{"formula": "clean W(110)", "case": "reaction Hf(NMe2)4 → C8H23HfN4* + H* (by C-H scission; Hf(NMe2)4 = tetrakis(dimethylamido)hafnium) at a full inhibitor layer of butanethiol (bound by BuSH → C4H9S* + ½ H2; 6.1 per nm²), less one molecule per cell,, 1.48 nm² cell", "xc": "r2SCAN+rVV10", "remark": "an unconfirmed saddle; the reference layer relaxed to a lower form", "Bader charge of the reacting W atom at the transition state [e]": 0.17, "Bader charge of the reacting C atom at the transition state [e]": 0.54, "Bader charge of the reacting H atom at the transition state [e]": -0.31}
{"formula": "clean Mo(110)", "case": "reaction [C6H5N]H* + Ta(NtBu)(NMe2)3 → [C6H5N]Ta(NtBu)(NMe2)2* + HNMe2 (Ta(NtBu)(NMe2)3 = (tert-butylimido)tris(dimethylamido)tantalum) at a full inhibitor layer of aniline (bound by aniline → C6H6N* + ½ H2; 2.6 per nm²), 1.54 nm² cell", "xc": "rev-vdW-DF2//r2SCAN+rVV10", "remark": "not checked against measurements", "transition-state energy (relative to the separated reactants) [eV]": 0.80, "activation barrier (from the adsorbed state) [eV]": 1.60, "reaction energy (from the separated reactants to the adsorbed products) [eV]": -0.05, "reaction energy (from the separated reactants to the separated products) [eV]": -0.19}
{"formula": "bare TiN(100)", "case": "tricarbonyl(1,3-cyclohexadiene)ruthenium adsorbed on a full inhibitor layer of ethanol (bound by EtOH → C2H5O* + ½ H2; 6.7 per nm²), 1.78 nm² cell", "xc": "rev-vdW-DF2//r2SCAN+rVV10", "remark": "not checked against measurements; its electronic state is in doubt", "molecular adsorption energy (negative if bound) [eV]": -0.40}
{"formula": "α-cristobalite SiO2(101) with 4.9 single silanols per nm²", "case": "reaction O-H* + Ru(EtCp)2 → O-Ru(EtCp)* + EtCpH (Ru(EtCp)2 = bis(ethylcyclopentadienyl)ruthenium) at a full inhibitor layer of (dimethylamino)trimethylsilane (bound by SiMe3(NMe2) + H* → SiC3H9* + C2H7N; 2.5 per nm²), less one molecule per cell,, 1.63 nm² cell, gas at 10 Pa", "xc": "transition-state theory on r2SCAN+rVV10", "remark": "not checked against measurements; the separated products may be too high; with estimated vibrations", "log10 of the prefactor of desorption of the gaseous product in s⁻¹ (250 °C)": 20.5, "log10 of the rate constant of desorption of the gaseous product in s⁻¹ (250 °C)": 9.4}
{"formula": "hydroxylated m-ZrO2(-111) with 4.5 bridging OH/nm²", "case": "reaction [C4H9S]* + Zr(NMe2)4 → NMe2* + [C4H9S]Zr(NMe2)3 (Zr(NMe2)4 = tetrakis(dimethylamido)zirconium) at a full inhibitor layer of butanethiol (bound by BuSH + OH* → C4H9S* + H2O; 3.0 per nm²), less one molecule per cell,, 1.33 nm² cell", "xc": "r2SCAN+rVV10", "remark": "not checked against measurements", "reaction energy (from the separated reactants to the separated products) [eV]": 0.50}
{"formula": "amorphous Al2O3 with 7.2 F per nm²", "case": "reaction F* + MoCl5 → Cl* + MoFCl4, 1.11 nm² cell, gas at 10 Pa", "xc": "transition-state theory on optB88-vdW//r2SCAN+rVV10", "remark": "r2SCAN+rVV10 missed its lab check on sticking probabilities; includes a rearrangement of the surface; one patch of a glass that a learned potential made; other bonds change too; the adsorbed molecule has a nearly broken bond; the product can fall back, so it assumes a further step that takes 1 s; the slab has a lower form; with estimated vibrations", "log10 of the net rate per site in s⁻¹, ignoring competing reactions (150 °C)": -1.4, "log10 of the net rate per site in s⁻¹, ignoring competing reactions (250 °C)": -1.0, "log10 of the net rate per site in s⁻¹, ignoring competing reactions (350 °C)": -2.2, "log10 of the net rate per site in s⁻¹, ignoring competing reactions (450 °C)": -3.6}
{"formula": "amorphous HfO2 with 6.7×10¹⁴ OH/cm²", "case": "reaction O-H* + Hf(NMe2)4 → O-Hf(NMe2)3* + HNMe2 (Hf(NMe2)4 = tetrakis(dimethylamido)hafnium) at a full inhibitor layer of isopropanol (bound by iPrOH + OH* → C3H7O* + H2O; 5.0 per nm²), 1.19 nm² cell, gas at 10 Pa", "xc": "transition-state theory on optB88-vdW//r2SCAN+rVV10", "remark": "not checked against measurements; from a constrained structure, not a true saddle; one patch of a glass that a learned potential made; with estimated vibrations", "log10 of the rate constant of the reaction from the adsorbed state in s⁻¹ (250 °C)": -32.5}
{"formula": "a-Si2N2O surface with 1.7 NH2 nm⁻², 3.4 OH nm⁻² and 3.4 NH nm⁻²", "case": "tetrakis(dimethylamido)hafnium adsorbed on a full inhibitor layer of (dimethylamino)trimethylsilane (bound by SiMe3(NMe2) + H* → SiC3H9* + C2H7N; 2.5 per nm²), less one molecule per cell,, 1.18 nm² cell, gas at 10 Pa", "xc": "transition-state theory on HSE06-D3(BJ)//r2SCAN+rVV10", "remark": "not checked against measurements; one patch of a glass that a learned potential made; the slab has a lower form; with estimated vibrations", "log10 of the equilibrium fractional coverage by the intact molecule, ignoring reactions (250 °C)": -7.2}
{"formula": "clean Rh(111)", "case": "MoO2Cl2 adsorbed on a full inhibitor layer of butanethiol (bound by BuSH → C4H9S* + ½ H2; 7.0 per nm²), 0.99 nm² cell", "xc": "rev-vdW-DF2//r2SCAN+rVV10", "remark": "not checked against measurements; its electronic state is in doubt; r2SCAN+rVV10's magnetism here may be an artefact", "molecular adsorption energy (negative if bound) [eV]": -0.42}
{"formula": "wurtzite CoO(0001) with 5.7 bridging OH per nm² (a model of native cobalt oxide)", "case": "reaction MoO2Cl2 → MoO2Cl* + Cl* at a full inhibitor layer of aniline (bound by aniline + OH* → C6H6N* + H2O; 3.6 per nm²), less one molecule per cell,, 1.40 nm² cell", "xc": "HSE06-D3(BJ)//r2SCAN+rVV10", "remark": "not checked against measurements; from a constrained structure, not a true saddle; the constraint may raise the top", "transition-state energy (relative to the separated reactants) [eV]": -2.47, "activation barrier (from the adsorbed state) [eV]": -0.30, "shift of the transition-state energy by the inhibitor (inhibited less uninhibited surface, each at its best site) [eV]": 0.09}
{"formula": "clean Ru(0001)", "case": "reaction Ru(PhEt)(Et-chd) → Ru(PhEt)* + Et-chd* (Ru(PhEt)(Et-chd) = (1-ethyl-1,4-cyclohexadiene)(ethylbenzene)ruthenium) at a full inhibitor layer of (dimethylamino)trimethylsilane (bound by SiMe3(NMe2) → SiC5H14N* + ½ H2; 1.9 per nm²), 1.57 nm² cell", "xc": "rev-vdW-DF2//r2SCAN+rVV10", "remark": "not checked against measurements; from a constrained structure, not a true saddle; the inhibitors move aside, over an unknown barrier", "activation barrier (from the adsorbed state) [eV]": 3.03}
{"formula": "clean Cu(111)", "case": "reaction C5H9O2* → C4H9* + CO2 at a full inhibitor layer of pivalic acid (bound by tBuCOOH → C5H9O2* + ½ H2; 3.4 per nm²), 1.48 nm² cell", "xc": "transition-state theory on rev-vdW-DF2//r2SCAN+rVV10", "remark": "r2SCAN+rVV10 missed its lab check on layers' densities and losses; with estimated vibrations", "Arrhenius activation energy of the forward reaction (250 °C) [eV]": 2.73, "log10 of the rate constant of the forward reaction in s⁻¹ (250 °C)": -13.2}
{"formula": "hydroxylated (0001) face of hexagonal La2O3 at an areal OH density of 10.0 nm⁻²", "case": "reaction O-H* + Ru(EtCp)2 → O-Ru(EtCp)* + EtCpH (Ru(EtCp)2 = bis(ethylcyclopentadienyl)ruthenium) at a full inhibitor layer of aniline (bound by aniline + OH* → C6H6N* + H2O; 3.3 per nm²), less one molecule per cell,, 1.20 nm² cell, gas at 10 Pa", "xc": "transition-state theory on HSE06-D3(BJ)//r2SCAN+rVV10", "remark": "not checked against measurements; other bonds change too; the slab has a lower form; the surface has many forms, and lower ones may exist; with estimated vibrations", "log10 of the net rate per site in s⁻¹, ignoring competing reactions (150 °C)": -24.6, "log10 of the net rate per site in s⁻¹, ignoring competing reactions (250 °C)": -20.2, "log10 of the net rate per site in s⁻¹, ignoring competing reactions (350 °C)": -17.2}
{"formula": "hydroxylated wz-ZnO(0001) slab with a bridging OH surface density of 5.6 nm⁻²", "case": "MoO2Cl2 adsorbed on a full inhibitor layer of (dimethylamino)trimethylsilane (bound by SiMe3(NMe2) + H* → SiC3H9* + C2H7N; 2.8 per nm²), less one molecule per cell,, 1.44 nm² cell", "xc": "optB88-vdW//r2SCAN+rVV10", "remark": "not checked against measurements; includes a rearrangement of the surface; the polar slab has an unscreened field", "molecular adsorption energy (negative if bound) [eV]": -2.24}
{"formula": "bare cubic TaN(100), distorted", "case": "reaction Ru(EtCp)(dmpd) → C14H19Ru* + H* (by C-H scission, with the H going to the surface's N; Ru(EtCp)(dmpd) = (2,4-dimethylpentadienyl)(ethylcyclopentadienyl)ruthenium), 1.54 nm² cell, gas at 10 Pa", "xc": "transition-state theory on rev-vdW-DF2//r2SCAN+rVV10", "remark": "this method missed its lab check on sticking probabilities; a higher saddle may lie on the way; a structure isn't fully relaxed; crowded by its periodic images; its electronic state is in doubt; the adsorbed molecule has a nearly broken bond; the ideal slab's distortion is peculiar to this cell; the product can fall back, so it assumes a further step that takes 1 s; with estimated vibrations", "log10 of the net rate per site in s⁻¹, ignoring competing reactions (150 °C)": -13.4, "log10 of the net rate per site in s⁻¹, ignoring competing reactions (250 °C)": -10.6, "log10 of the net rate per site in s⁻¹, ignoring competing reactions (350 °C)": -8.6, "log10 of the net rate per site in s⁻¹, ignoring competing reactions (450 °C)": -7.2}
{"formula": "amorphous WO3 with 4.1 OH per nm² (a model of tungsten's native oxide)", "case": "reaction MoCl5 → MoCl4* + Cl* at a full inhibitor layer of acetic acid (bound by AcOH + OH* → C2H3O2* + H2O; 3.4 per nm²), less one molecule per cell,, 1.46 nm² cell", "xc": "r2SCAN+rVV10", "remark": "an unconfirmed saddle; one patch of a glass that a learned potential made", "Bader charge of the reacting W atom at the transition state [e]": 3.02, "Bader charge of the reacting O atom at the transition state [e]": -1.02, "Bader charge of the reacting Mo atom at the transition state [e]": 2.20, "Bader charge of the reacting Cl atom at the transition state [e]": -0.54}
{"formula": "Si(100)-(2×1), with one Cl on each dimer atom", "case": "tetrakis(ethylmethylamido)hafnium adsorbed, 1.18 nm² cell", "xc": "optB88-vdW//r2SCAN+rVV10", "remark": "not checked against measurements; an electron probably moves on adsorption; crowded by its periodic images", "molecular adsorption energy (negative if bound) [eV]": -1.04}
{"formula": "clean Pt(111)", "case": "MoCl5 adsorbed on a full inhibitor layer of butanal (bound by butanal → C4H7O* + ½ H2; 5.4 per nm²), 1.67 nm² cell, gas at 10 Pa", "xc": "transition-state theory on r2SCAN+rVV10", "remark": "not checked against measurements; the adsorbed precursor is ionized, so this holds only at about one per cell; the reference layer relaxed to a lower form; with estimated vibrations", "log10 of the equilibrium fractional coverage by the intact molecule, ignoring reactions (400 °C)": -6.8}
{"formula": "amorphous Si3N4 with 4.3 NH2 and 4.3 NH per nm²", "case": "reaction N-H* + MoCl5 → N-MoCl4* + HCl at a full inhibitor layer of phenol (bound by phenol → C6H5O* + H*; 1.7 per nm²), 1.16 nm² cell", "xc": "r2SCAN+rVV10", "remark": "not checked against measurements; its edge-sharing tetrahedra may be unusually reactive; one patch of a glass that a learned potential made; the slab has a lower form", "transition-state energy (relative to the separated reactants) [eV]": -0.56, "activation barrier (from the adsorbed state) [eV]": 1.02, "shift of the transition-state energy by the inhibitor (inhibited less uninhibited surface, each at its best site) [eV]": 0.44, "reaction energy (from the separated reactants to the adsorbed products) [eV]": -1.02, "reaction energy (from the separated reactants to the separated products) [eV]": -0.55}
{"formula": "amorphous Ta2O5 with 4.7×10¹⁴ OH/cm²", "case": "reaction MoCl5 → MoCl4* + Cl* at a full inhibitor layer of acetylacetone (enol) (bound by Hacac + OH* → C5H7O2* + H2O; 3.1 per nm²), 1.27 nm² cell, gas at 10 Pa", "xc": "transition-state theory on r2SCAN+rVV10", "remark": "not checked against measurements; from a constrained structure, not a true saddle; one patch of a glass that a learned potential made; other bonds change too; the slab has a lower form; with estimated vibrations", "log10 of the forward rate per site in s⁻¹, ignoring the reverse reaction (400 °C)": 2.8}